## NaBi2IrO6 [P21/c]
r2SCAN results
me* (DOS): 3.3 m_e
conduction band effective density of states Nc at 300 K: 1.5e+20 per cm³
splitting between the lowest CB and the next like-spin CB: 0.02 eV
effective mass of holes: 1.8 m_e
hole density-of-states effective mass: 3.9 m_e
effective density of states for holes at T = 300 K: 1.9e+20 per cm³

## monoclinic C₁₃H₈ClNO₄ [Cc, monoclinic]
r2SCAN+rVV10 results
Bader volume averaged over C sites: 10.0 Å3
Bader volume averaged over H sites: 6.7 Å3
Bader volume averaged over O sites: 16.4 Å3
Bader volume averaged over N sites: 7.4 Å3
Bader volume averaged over Cl sites: 31.2 Å3

## tetragonal AsCrORa [P4/nmm, tetragonal]
r2SCAN+rVV10 results
magnetization: 0.43 T
spin polarization of the density of states at the Fermi level: -14 %

## tungsten bronze Ba₂NaNb₅O₁₅ [P4bm, tetragonal]
r2SCAN results
crystal density: 5.27 g/cc
expt.: Ba2NaNb5O15 (phase not stated): density = 5.41 g/cm³ (single crystal)